DFT results

Task: estimate the RPBE ΔSCF on r²SCAN+rVV10 geometries result for a surface Ta atom (bonded to 5 N, and to N of the adsorbate; 0.6 Å below the adsorbate-free surface's top heavy atom; one of 2 alike) beside intact adsorbed SiH2(NHtBu)2 on distorted form of the adsorbate-free c-TaN(100) surface (coverage 0.65 per nm²) (remark: its lab check passed, but had no case like this; the thin slab distorts; the surface is metastable, as it has a lower form; the slab is probably too thin, so it may be 0.4 eV off).
Answer: Ta 4f7/2 CLS relative to the substrate component -0.27 eV